Computed values

According to ωB97M-V/SMD//B3LYP-D4, the second transition state in the aqueous cleavage of the Si-C bond of SiF3-CH2F (a cluster model of a low-k film, as made or after a plasma) by acid hydrolysis with H3O⁺ (3 further explicit waters, etchant at 1 mol/L, associative path; at this point: 2 H transfers) has a WBI(Si–C_leaving) of 0.76, an IAO partial charge of the central Si of 1.92 e and a partial charge on the leaving carbon from intrinsic atomic orbital analysis of -0.38 e.
According to ωB97M-V/SMD//B3LYP-D4, the second intermediate in the aqueous cleavage of the Si-C bond of SiF3-CH2NH2 (a cluster model of a low-k film, as made or after a plasma) by water (3 further explicit waters, in pure water, associative path; at this point: adduct) has a WBI(Si–C_leaving) of 0.66, an IAO partial charge of the central Si of 1.87 e and a partial charge on the leaving carbon from intrinsic atomic orbital analysis of -0.57 e.